Calculated properties

When monoclinic Nb6C5(11-1) grown on cubic SrS(100) is calculated with r2SCAN+rVV10 (remark: this method failed a lab check: work of separation), the work of interfacial separation is 1.13 J m-2.